Simulation summary

DFT (PBEsol) gives GaAl2As3 in Cc (remark: doubtful) an average electron effective mass of 0.33 m_e.
DFT (PBE) predicts that tetragonal Ca2TiSiO6 in P4/mmm (ε = +1% along [110], all other strain components zero) has an average electron effective mass of 0.55 m_e.
DFT (PBE) predicts that a two-dimensional (2D) nanosheet of Ge2BiSb3Te8 (remark: doubtful: the gap is so narrow that the bands may be inverted) has an average electron effective mass of 0.09 m_e.
GLLB-SC gives orthorhombic Ba2TiSnO6 in Amm2 an average electron effective mass of 0.45 m_e.
r2SCAN meta-GGA gives calcite LuBO3 in R-3c (-1% biaxial strain in the (0001) plane) an average electron effective mass of 0.49 m_e.
DFT (PBEsol) gives ilmenite MgSnO3 (at a pressure of 2.5 GPa) an average electron effective mass of 0.29 m_e.
DFT (PBEsol) gives hexagonal LiI in P63mc ((0001) in-plane biaxial strain of -1.5%) an average electron effective mass of 0.33 m_e.
rVV10 gives monoclinic ordered MoS0.75Te1.25 in Cm an average electron effective mass of 0.68 m_e.
DFT (PBE) gives monoclinic La2YScO6 in Pm an average electron effective mass of 0.66 m_e.
DFT (PBEsol) predicts that rhombohedral NaLiSnMoO6 in R3 has an average electron effective mass of 0.88 m_e.
optB88-vdW gives monoclinic ordered GeS0.5Se0.5 in P21/c an average electron effective mass of 0.31 m_e.
PBEsol+D3 predicts that orthorhombic AlB3N3P in Pmm2 (at a pressure of 4.5 GPa) has an average electron effective mass of 0.33 m_e.
GLLB-SC predicts that hexagonal WSeTe in P-6m2 has an average electron effective mass of 0.45 m_e.
PBE+D3(BJ) predicts that cubic perovskite CsMgF3 (-1.5% axial strain in the [111] direction) has an average electron effective mass of 0.44 m_e.
DFT (PBEsol) predicts that trigonal KAgB2H8 in P3m1 has an average electron effective mass of 0.75 m_e.
RPBE gives hexagonal Y2GaAlO6 in P-6m2 an average electron effective mass of 0.47 m_e.